* ordered Mo0.75W0.25S2 in Pmm2, #25: GW (G0W0@PBE) calculated smallest direct gap 1.807 eV
* Zn2As2O7 in C2/m: DFT-PBEsol calculated smallest direct gap 2.453 eV
* HfSi5N8 in I-4, #82: GFN1-xTB (tight binding) calculated smallest direct gap 2.090 eV
* rutile-type calcium dibromide, at 3 GPa: HSE06@PBE calculated smallest direct gap 5.906 eV